an isolated pair of neutral Ne and Mg atoms, lowest electronic state found, relative to the separate atoms; scalar-relativistic r2SCAN (remark: not checked against measurements); energy relative to the separated atoms at R = 0.1 Å: 9080.6 eV; energy relative to the separated atoms at R = 0.125 Å: 6377.9 eV; energy relative to the separated atoms at R = 0.15 Å: 4718.6 eV; energy relative to the separated atoms at R = 0.2 Å: 2850.9 eV; energy relative to the separated atoms at R = 0.25 Å: 1839.8 eV; energy relative to the separated atoms at R = 0.3 Å: 1225.7 eV
two-atom system of uncharged Al and Sr in free space, most stable electronic state found, E = 0 for the dissociated atoms; scalar-relativistic MP2 (remark: not checked against measurements); energy relative to the separated atoms at R = 0.6 Å: 582.9 eV; energy relative to the separated atoms at R = 0.7 Å: 349.8 eV; energy relative to the separated atoms at R = 0.8 Å: 226.4 eV; energy relative to the separated atoms at R = 0.9 Å: 155.0 eV; energy relative to the separated atoms at R = 1 Å: 109.0 eV; energy relative to the separated atoms at R = 1.1 Å: 76.60 eV
an isolated pair of neutral Co and Nb atoms, lowest electronic state found, relative to the separate atoms; scalar-relativistic MP2 (remark: not checked against measurements); energy relative to the separated atoms at R = 0.3 Å: 7269.0 eV; energy relative to the separated atoms at R = 0.35 Å: 4848.9 eV; energy relative to the separated atoms at R = 0.4 Å: 3378.9 eV; energy relative to the separated atoms at R = 0.45 Å: 2412.8 eV; energy relative to the separated atoms at R = 0.5 Å: 1760.3 eV; energy relative to the separated atoms at R = 0.6 Å: 985.6 eV
two-atom system of uncharged Ti and Hg in free space, most stable electronic state found, E = 0 for the dissociated atoms; scalar-relativistic PBE0 (remark: not checked against measurements); energy relative to the separated atoms at R = 1.3 Å: 48.98 eV; energy relative to the separated atoms at R = 1.4 Å: 33.49 eV; energy relative to the separated atoms at R = 1.5 Å: 23.13 eV; energy relative to the separated atoms at R = 1.6 Å: 15.82 eV; energy relative to the separated atoms at R = 1.8 Å: 7.292 eV; energy relative to the separated atoms at R = 2 Å: 3.162 eV
two-atom system of uncharged Cu and Pd in free space, most stable electronic state found, E = 0 for the dissociated atoms; scalar-relativistic MP2 (remark: not checked against measurements; less sure, as one determinant describes the pair poorly); energy relative to the separated atoms at R = 1.3 Å: 33.04 eV; energy relative to the separated atoms at R = 1.8 Å: 2.837 eV
two-atom system of uncharged S and Mn in free space, most stable electronic state found, E = 0 for the dissociated atoms; scalar-relativistic Hartree-Fock (remark: not checked against measurements); energy relative to the separated atoms at R = 1.8 Å: 1.000 eV
an isolated pair of neutral Si and Ag atoms, lowest electronic state found, relative to the separate atoms; scalar-relativistic MP2 (remark: not checked against measurements); energy relative to the separated atoms at R = 0.5 Å: 1227.1 eV; energy relative to the separated atoms at R = 0.6 Å: 703.3 eV; energy relative to the separated atoms at R = 0.7 Å: 430.5 eV; energy relative to the separated atoms at R = 0.9 Å: 166.6 eV; energy relative to the separated atoms at R = 1 Å: 101.4 eV; energy relative to the separated atoms at R = 1.1 Å: 62.31 eV
two-atom system of uncharged Ni and Ga in free space, most stable electronic state found, E = 0 for the dissociated atoms; scalar-relativistic LDA (remark: not checked against measurements); energy relative to the separated atoms at R = 2 Å: -3.247 eV
an isolated pair of neutral Sb and Re atoms, lowest electronic state found, relative to the separate atoms; scalar-relativistic Hartree-Fock (remark: not checked against measurements; lacks spin-orbit coupling, which matters here); energy relative to the separated atoms at R = 1.8 Å: 12.57 eV; energy relative to the separated atoms at R = 2 Å: 5.264 eV; energy relative to the separated atoms at R = 2.2 Å: 2.000 eV; energy relative to the separated atoms at R = 2.4 Å: 0.650 eV
two-atom system of uncharged Rh and Bi in free space, most stable electronic state found, E = 0 for the dissociated atoms; scalar-relativistic PBE0 (remark: not checked against measurements); energy relative to the separated atoms at R = 0.4 Å: 8309.5 eV; energy relative to the separated atoms at R = 0.45 Å: 5810.9 eV; energy relative to the separated atoms at R = 0.5 Å: 4197.3 eV; energy relative to the separated atoms at R = 0.6 Å: 2348.7 eV; energy relative to the separated atoms at R = 0.7 Å: 1362.3 eV; energy relative to the separated atoms at R = 0.8 Å: 808.5 eV
two-atom system of uncharged Ne and Kr in free space, most stable electronic state found, E = 0 for the dissociated atoms; scalar-relativistic Hartree-Fock (remark: the same calculation in r2SCAN missed its lab check on noble gases' repulsion below 80 eV); energy relative to the separated atoms at R = 0.15 Å: 11872.6 eV; energy relative to the separated atoms at R = 0.2 Å: 6949.1 eV; energy relative to the separated atoms at R = 0.25 Å: 4410.4 eV; energy relative to the separated atoms at R = 0.3 Å: 2900.3 eV; energy relative to the separated atoms at R = 0.35 Å: 1975.4 eV; energy relative to the separated atoms at R = 0.4 Å: 1391.5 eV
two-atom system of uncharged Mo and Pb in free space, most stable electronic state found, E = 0 for the dissociated atoms; scalar-relativistic LDA (remark: not checked against measurements); energy relative to the separated atoms at R = 0.9 Å: 456.8 eV; energy relative to the separated atoms at R = 1 Å: 288.0 eV